Q: What does scalar-relativistic MP2 give for a neutral Rb atom interacting with a neutral Sr atom in vacuum (zero of energy at infinitely separated atoms, lowest electronic state obtained) (remark: not checked against measurements)?
A: The interaction energy at a separation of 0.3 Å is 8922.3 eV, the interaction energy at a separation of 0.35 Å is 5992.4 eV, the interaction energy at a separation of 0.4 Å is 4166.6 eV, the interaction energy at a separation of 0.5 Å is 2238.4 eV, the interaction energy at a separation of 0.6 Å is 1203.2 eV and the interaction energy at a separation of 0.7 Å is 708.2 eV.

Q: What does scalar-relativistic PBE0 give for a neutral Li atom interacting with a neutral Ne atom in vacuum (zero of energy at infinitely separated atoms, lowest electronic state obtained) (remark: not checked against measurements)?
A: The interaction energy at a separation of 2 Å is 0.185 eV, the interaction energy at a separation of 2.2 Å is 0.136 eV, the interaction energy at a separation of 2.4 Å is 0.104 eV, the interaction energy at a separation of 2.6 Å is 0.077 eV and the interaction energy at a separation of 2.8 Å is 0.055 eV.

Task: estimate the scalar-relativistic Hartree-Fock result for an isolated pair of neutral Ar and Ru atoms (lowest electronic state found, relative to the separate atoms) (remark: not checked against measurements).
Answer: interaction energy at a separation of 3.25 Å 0.153 eV

Task: estimate the scalar-relativistic ωB97M-V result for a neutral Xe atom interacting with a neutral Pb atom in vacuum (zero of energy at infinitely separated atoms, lowest electronic state obtained) (remark: not checked against measurements; lacks spin-orbit coupling, which matters here).
Answer: interaction energy at a separation of 3.25 Å -0.082 eV

Q: What does scalar-relativistic r²SCAN give for a neutral Be atom interacting with a neutral Cr atom in vacuum (zero of energy at infinitely separated atoms, lowest electronic state obtained) (remark: not checked against measurements)?
A: The interaction energy at a separation of 1.3 Å is 6.540 eV, the interaction energy at a separation of 1.4 Å is 4.584 eV, the interaction energy at a separation of 1.5 Å is 3.195 eV, the interaction energy at a separation of 1.6 Å is 2.198 eV, the interaction energy at a separation of 1.8 Å is 0.522 eV and the interaction energy at a separation of 2 Å is -0.422 eV.

Q: What does scalar-relativistic PBE0 give for a neutral Al atom interacting with a neutral V atom in vacuum (zero of energy at infinitely separated atoms, lowest electronic state obtained) (remark: not checked against measurements)?
A: The interaction energy at a separation of 1.6 Å is 5.307 eV, the interaction energy at a separation of 1.8 Å is 1.713 eV, the interaction energy at a separation of 2 Å is -0.216 eV and the interaction energy at a separation of 2.2 Å is -1.091 eV.

Q: What does scalar-relativistic r²SCAN give for a neutral Kr atom interacting with a neutral Mo atom in vacuum (zero of energy at infinitely separated atoms, lowest electronic state obtained) (remark: not checked against measurements)?
A: The interaction energy at a separation of 1.3 Å is 58.37 eV, the interaction energy at a separation of 1.4 Å is 39.60 eV, the interaction energy at a separation of 1.5 Å is 26.97 eV, the interaction energy at a separation of 1.6 Å is 18.49 eV, the interaction energy at a separation of 1.8 Å is 8.883 eV and the interaction energy at a separation of 2 Å is 4.589 eV.

Q: What does scalar-relativistic Hartree-Fock give for a neutral Li atom interacting with a neutral Ca atom in vacuum (zero of energy at infinitely separated atoms, lowest electronic state obtained) (remark: not checked against measurements)?
A: The interaction energy at a separation of 0.07 Å is 7776.5 eV, the interaction energy at a separation of 0.1 Å is 4628.3 eV, the interaction energy at a separation of 0.125 Å is 3273.5 eV, the interaction energy at a separation of 0.15 Å is 2439.5 eV, the interaction energy at a separation of 0.2 Å is 1499.3 eV and the interaction energy at a separation of 0.25 Å is 989.9 eV.

Q: What does scalar-relativistic Hartree-Fock give for a neutral Ar atom interacting with a neutral Ta atom in vacuum (zero of energy at infinitely separated atoms, lowest electronic state obtained) (remark: not checked against measurements)?
A: The interaction energy at a separation of 0.3 Å is 7629.7 eV, the interaction energy at a separation of 0.35 Å is 5093.9 eV, the interaction energy at a separation of 0.4 Å is 3519.2 eV, the interaction energy at a separation of 0.45 Å is 2471.4 eV, the interaction energy at a separation of 0.5 Å is 1768.9 eV and the interaction energy at a separation of 0.6 Å is 973.4 eV.

Task: estimate the scalar-relativistic PBE0 result for a neutral Ca atom interacting with a neutral In atom in vacuum (zero of energy at infinitely separated atoms, lowest electronic state obtained) (remark: not checked against measurements).
Answer: interaction energy at a separation of 0.6 Å 997.8 eV, interaction energy at a separation of 0.7 Å 580.0 eV, interaction energy at a separation of 0.8 Å 352.4 eV, interaction energy at a separation of 0.9 Å 225.6 eV, interaction energy at a separation of 1 Å 150.3 eV and interaction energy at a separation of 1.1 Å 102.6 eV

Task: estimate the scalar-relativistic r²SCAN result for a neutral O atom interacting with a neutral Ne atom in vacuum (zero of energy at infinitely separated atoms, lowest electronic state obtained) (remark: not checked against measurements).
Answer: interaction energy at a separation of 0.3 Å 862.5 eV, interaction energy at a separation of 0.35 Å 600.1 eV, interaction energy at a separation of 0.4 Å 423.1 eV, interaction energy at a separation of 0.45 Å 302.3 eV, interaction energy at a separation of 0.5 Å 218.3 eV and interaction energy at a separation of 0.6 Å 118.0 eV

Q: What does scalar-relativistic r²SCAN give for a neutral Br atom interacting with a neutral Sb atom in vacuum (zero of energy at infinitely separated atoms, lowest electronic state obtained) (remark: not checked against measurements)?
A: The interaction energy at a separation of 1.3 Å is 62.04 eV, the interaction energy at a separation of 1.4 Å is 41.32 eV, the interaction energy at a separation of 1.5 Å is 26.96 eV, the interaction energy at a separation of 1.6 Å is 16.99 eV, the interaction energy at a separation of 1.8 Å is 5.371 eV and the interaction energy at a separation of 2 Å is 0.068 eV.

Task: estimate the scalar-relativistic r²SCAN result for an isolated pair of neutral Ni and Xe atoms (lowest electronic state found, relative to the separate atoms) (remark: not checked against measurements).
Answer: interaction energy at a separation of 0.3 Å 9212.6 eV, interaction energy at a separation of 0.35 Å 6191.0 eV, interaction energy at a separation of 0.4 Å 4348.5 eV, interaction energy at a separation of 0.45 Å 3090.7 eV, interaction energy at a separation of 0.5 Å 2202.4 eV and interaction energy at a separation of 0.6 Å 1196.2 eV

Task: estimate the scalar-relativistic LDA result for an isolated pair of neutral Co and Cu atoms (lowest electronic state found, relative to the separate atoms) (remark: not checked against measurements).
Answer: interaction energy at a separation of 0.25 Å 8280.2 eV, interaction energy at a separation of 0.3 Å 5353.4 eV, interaction energy at a separation of 0.35 Å 3658.3 eV, interaction energy at a separation of 0.4 Å 2520.2 eV, interaction energy at a separation of 0.45 Å 1720.4 eV and interaction energy at a separation of 0.5 Å 1200.7 eV

Task: estimate the scalar-relativistic Hartree-Fock result for an isolated pair of neutral Be and Sr atoms (lowest electronic state found, relative to the separate atoms) (remark: not checked against measurements).
Answer: interaction energy at a separation of 0.1 Å 10500.2 eV, interaction energy at a separation of 0.125 Å 7260.1 eV, interaction energy at a separation of 0.15 Å 5247.0 eV, interaction energy at a separation of 0.2 Å 3031.1 eV, interaction energy at a separation of 0.25 Å 1951.3 eV and interaction energy at a separation of 0.3 Å 1353.3 eV

Q: What does scalar-relativistic Hartree-Fock give for a neutral He atom interacting with a neutral Br atom in vacuum (zero of energy at infinitely separated atoms, lowest electronic state obtained) (remark: not checked against measurements)?
A: The interaction energy at a separation of 1.3 Å is 6.619 eV, the interaction energy at a separation of 1.4 Å is 4.823 eV, the interaction energy at a separation of 1.5 Å is 3.517 eV, the interaction energy at a separation of 1.6 Å is 2.562 eV, the interaction energy at a separation of 1.8 Å is 1.349 eV and the interaction energy at a separation of 2 Å is 0.700 eV.